{"compound": "La2CoPd3Ge4", "space_group": "P4mm", "system": "Sr substituting for La (18-fold site), 1 in 8", "method": "GGA-PBEsol", "substitution energy [eV]": 1.03}
{"compound": "orthorhombic WTiC₂", "space_group": "No. 25", "system": "neutral vacancy on the W sublattice, 32-site supercell, all Δμ = 0 relative to the elemental phases", "method": "BEEF-vdW", "remark": "doubtful: it includes the strain energy of another functional's geometry", "defect formation energy [eV]": 4.02}